Simulation summary

BN (space group F-43m), 90° Shockley partial dislocation, b = 1/6⟨112⟩, line direction ⟨110⟩, slip plane (111), lowest-energy core found, periodic dislocation dipole, core separation 12 Å by dielectric-dependent r2SCAN hybrid on r2SCAN geometries (remark: not checked against measurements; a split core, whose energy depends on the cell) => average line energy of the B- and N-terminated dislocation cores, sum of core, elastic strain and fault terms 2.283 eV/Å
Ge (space group Fd-3m), sessile Lomer edge dislocation, Burgers vector 1/2⟨110⟩, line along ⟨110⟩, glide plane (001), core structure: 5/7 ring, dipole array with cores 20 Å apart by HSE06 on r2SCAN geometries (remark: not checked against measurements; the cell has little or no gap, so it may not be converged; an electronic state is unsure; the crystal between the cell's cores is strongly sheared) => total dislocation energy per unit length, core plus elastic 0.994 eV/Å
GaSb (space group F-43m), perfect screw dislocation, Burgers vector 1/2⟨110⟩, line along ⟨110⟩, core structure: shuffle set, in the middle of a six-membered ring, dipole array with cores 21 Å apart by dielectric-dependent r2SCAN hybrid on r2SCAN geometries (remark: not checked against measurements) => total dislocation energy per unit length, core plus elastic 0.726 eV/Å
Si (space group Fd-3m), perfect screw dislocation, Burgers vector 1/2⟨110⟩, line along ⟨110⟩, core structure: glide set, reconstructed with a double period, dipole array with cores 19 Å apart by HSE06 on r2SCAN geometries (remark: not checked against measurements) => total dislocation energy per unit length, core plus elastic 0.932 eV/Å
InP (space group F-43m), 30° Shockley partial, Burgers vector 1/6⟨112⟩, line along ⟨110⟩, glide plane (111), core structure: glide set, unreconstructed, dipole array with cores 20 Å apart by HSE06 on r2SCAN geometries (remark: not checked against measurements; the cell has little or no gap, so it may not be converged) => average line energy of the In- and P-terminated dislocation cores, sum of core, elastic strain and fault terms 0.422 eV/Å
SiC (space group P63mc), basal 30° Shockley partial, 4H polytype, Burgers vector 1/3⟨1-100⟩, line along ⟨11-20⟩, glide plane (0001), core structure: shuffle set, without the glide set's core column, dipole array with cores 17 Å apart by HSE06 on r2SCAN geometries (remark: not checked against measurements; the cell has little or no gap, so it may not be converged) => average line energy of the C- and Si-terminated dislocation cores, sum of core, elastic strain and fault terms 1.953 eV/Å
gallium phosphide GaP (space group F-43m), sessile Lomer edge dislocation, Burgers vector 1/2⟨110⟩, line along ⟨110⟩, glide plane (001), core structure: 5/7 ring, dipole array with cores 19 Å apart by HSE06 on r2SCAN geometries (remark: not checked against measurements; the crystal between the cell's cores is strongly sheared) => dislocation line energy (core + elastic), average of the Ga and P cores 1.189 eV/Å
aluminum phosphide AlP (space group F-43m), 30° Shockley partial dislocation, Burgers vector 1/6⟨112⟩, line along ⟨110⟩, glide plane (111), core structure: glide set, with its core atoms paired along the line, dipole array with cores 19 Å apart by dielectric-dependent r2SCAN hybrid on r2SCAN geometries (remark: not checked against measurements) => average line energy of the Al- and P-terminated dislocation cores, sum of core, elastic strain and fault terms 0.472 eV/Å
Cu (space group Fm-3m), 1/2⟨110⟩ 60-degree dislocation, b ∥ ⟨110⟩ with b = 1/2⟨110⟩, ξ ∥ ⟨110⟩, (111) glide plane, periodic array of dipoles with cores spaced 22 Å by RPBE on PBEsol geometries (remark: not checked against measurements) => total dislocation energy per unit length, core plus elastic 0.457 eV/Å
cadmium telluride CdTe (space group F-43m), full 60° dislocation, Burgers vector 1/2⟨110⟩, line along ⟨110⟩, glide plane (111), core structure: glide set, with a 5/7 ring and a single period, dipole array with cores 22 Å apart by dielectric-dependent r2SCAN hybrid on r2SCAN geometries (remark: not checked against measurements) => dislocation line energy (core + elastic), average of the Cd and Te cores 0.601 eV/Å
C (space group Fd-3m), perfect 0° (screw) dislocation, 1/2⟨110⟩ dislocation, line along ⟨110⟩, most stable core structure found, dipole array with a core–core distance of 10 Å by HSE06 on r2SCAN geometries (remark: not checked against measurements; a split core, whose energy depends on the cell; the lowest structure's cores lie off even spacing, which raises its energy a little) => total dislocation energy per unit length, core plus elastic 3.168 eV/Å
Rh (space group Fm-3m), 1/2⟨110⟩ 60-degree dislocation, b ∥ ⟨110⟩ with b = 1/2⟨110⟩, ξ ∥ ⟨110⟩, (111) glide plane, periodic array of dipoles with cores spaced 24 Å by RPBE on PBEsol geometries (remark: not checked against measurements) => total dislocation energy per unit length, core plus elastic 1.287 eV/Å